Simulation summary

1. SrPt3O6 [Cmmm, no. 65]: r²SCAN mh* (∥ c) 0.33 m₀, effective mass of holes in the b direction 12 m₀, mh* (∥ a) 24 m₀
2. vanadium dioxide [C2/m, no. 12]: r²SCAN+U hole effective mass at 21° from [101] 2.0 m₀, hole effective mass at 6° from [10−1] 4.9 m₀, effective mass of holes in the b direction 5.9 m₀
3. Ca4CdO5 [I4/m, no. 87]: r²SCAN effective hole mass parallel to the ab plane 18 m₀, mh* (∥ c) 0.72 m₀
4. Mn2O(PO4) [Pnma, no. 62]: r²SCAN+U mh* (∥ a) 2.0 m₀, effective mass of holes in the b direction 2.5 m₀
5. SnGe3Se4 [Pmn21, no. 31]: r²SCAN+rVV10 effective mass of holes in the b direction 0.35 m₀, mh* (∥ a) 0.72 m₀, mh* (∥ c) 0.99 m₀
6. CsRb2Ge2Cl7 [C2/m, no. 12]: r²SCAN+rVV10 mh* (∥ a) 0.21 m₀, effective mass of holes in the b direction 0.21 m₀, mh* (⊥ ab plane) 25 m₀
7. K3PaSe8 [I-42m, no. 121]: r²SCAN+rVV10 effective hole mass parallel to the ab plane 1.4 m₀, mh* (∥ c) 0.86 m₀
8. CsSm2CuS4 [Cmcm]: r²SCAN+rVV10 mh* (∥ a) 1.1 m₀, mh* (∥ c) 3.6 m₀, effective mass of holes in the b direction 8.3 m₀
9. CsNdNb2O7 [Pmc21, no. 26]: r²SCAN mh* (∥ c) 5.4 m₀, mh* (∥ a) 6.9 m₀, effective mass of holes in the b direction 14 m₀
10. Tl2Ca3F8 [C2/m, no. 12]: r²SCAN+rVV10 effective mass of holes in the b direction 3.3 m₀, hole effective mass at 5° from the a* axis 3.6 m₀, hole mass 5° off the c-axis 4.2 m₀
11. C10H12N2O7 [P1, no. 1]: r²SCAN+rVV10 hole effective mass at 4° from [11−1] 2.8 m₀, hole effective mass at 26° from the a* axis 7.9 m₀
12. Li2PbGeS4 [I-42m, no. 121]: r²SCAN effective hole mass parallel to the ab plane 0.55 m₀, mh* (∥ c) 0.93 m₀
13. Rb3Ca2NpS6 [C2/m, no. 12]: r²SCAN+rVV10 mh* (∥ c) 3.5 m₀, hole effective mass along a* 6.9 m₀, effective mass of holes in the b direction 19 m₀
14. C10H8N6O7 [P-1, no. 2]: r²SCAN+rVV10 mh* (∥ a) 0.89 m₀, hole effective mass at 14° from [011] 33 m₀
15. Cs2RbYF6 [P-1, no. 2]: r²SCAN hole effective mass at 17° from the c* axis 10 m₀, mh at 17° to [100] 12 m₀, effective mass of holes at 27° to the b-axis 28 m₀
16. BaAgNiF6 [C2, no. 5]: r²SCAN+U mh at 11° to [100] 8.8 m₀
17. Tl2CaP4O12 [I-4]: r²SCAN effective hole mass parallel to the ab plane 2.0 m₀, mh* (∥ c) 4.8 m₀
18. CdZnTeSe [Cc]: r²SCAN+rVV10 hole effective mass at 11° from the a* axis 0.24 m₀, effective mass of holes in the b direction 0.78 m₀, hole mass 11° off the c-axis 1.5 m₀
19. NaLiMgF4 [Imma, no. 74]: r²SCAN effective mass of holes in the b direction 2.8 m₀, mh* (∥ a) 34 m₀, mh* (∥ c) 35 m₀
20. KTP-type thallium titanyl phosphate: r²SCAN mh* (∥ a) 1.8 m₀, effective mass of holes in the b direction 2.0 m₀, mh* (∥ c) 5.5 m₀
21. ZnFeCrO4 spinel [Imma, no. 74]: r²SCAN+U mh* (∥ c) 1.8 m₀, effective mass of holes in the b direction 2.0 m₀, mh* (∥ a) 2.8 m₀
22. Na2RhH5 [Pnma]: r²SCAN mh* (∥ c) 13 m₀, effective mass of holes in the b direction 15 m₀, mh* (∥ a) 21 m₀
23. olivine-type NaHoGeO4: r²SCAN effective mass of holes in the b direction 1.5 m₀, mh* (∥ c) 4.8 m₀
24. C26H38N2 [P-1]: r²SCAN+rVV10 hole effective mass at 17° from [1−11] 26 m₀, hole effective mass at 29° from [10−1] 34 m₀